{"formula": "a free-standing (001) film of 6 cation layers cut from monoclinic (P21/c) HfO2", "case": "with 1 × (O replaced by 2 Cl) on each face per 26 Å² cell", "xc": "r²SCAN+rVV10", "remark": "not checked against measurements", "in-plane surface stress τ in the direction of the 5.09 Å cell vector (positive in tension) [N/m]": -0.30, "surface stress component perpendicular to the 5.09 Å axis (positive in tension) [N/m]": -4.21, "absolute shear surface stress along the 5.09 Å lattice vector [N/m]": 1.60}